DFT results

- La2Pt4InPb3 in No. 115, at the lattice parameters of La2Pt4InSn3: TASK reflectance (589 nm) 47.16 %, real refractive index (589 nm) 2.464, k (589 nm) 2.579, real refractive index (193 nm) 1.621, k (193 nm) 1.886
- weberite-type Ag2Te2O7, (001)-plane biaxial strain: +0.75%: MACE-MPA-0 (machine-learned potential) volume per atom 13.6 Å3/atom
- Pb5Cd2Se2Te5 in No. 160: BEEF-vdW (remark: doubtful: it includes the strain energy of another functional's geometry) heat of formation -0.41 eV per atom
- Ge7C in No. 25, (010)-plane biaxial strain: +2%: OFR2 near-Fermi-level density of states (DOS, window half-width ≈ 0.2 eV) 0.069 states/eV per atom